DFT results

According to WC, a N dopant on an O site (N_O) (site 2 of 4) in SrPbTi2O6 in Pmm2, no. 25 (16.7% N-doped) has a computed width of the largest electronic gap close to EF of 0.985 eV and a computed energy gap between occupied and unoccupied states of 0.000 eV. In experiments on Pb0.5Sr0.5TiO3 (alloy), the optical gap is 3.55 eV (film).